Simulation summary

## SiO2 on the polar faces of 4H-SiC (model 4), C atom (bonded to 3 Si at 1.79 to 1.80 Å; 2.0 Å from the defect's centre; 5.9 Å into the 4H-SiC from the interface at the C face (000-1) of 4H-SiC) at a Si vacancy (charge -2; spin moment 2 μB; 3.9 Å into the 4H-SiC from the interface at the C face (000-1) of 4H-SiC) in a stack
HSE06 results
remark: one small model of the interface
ground-state IAO charge of C: -1.16 e